DFT results

AgCu2F6 (C2/m, no. 12) by DFT-r2SCAN => bulk modulus B0 69 GPa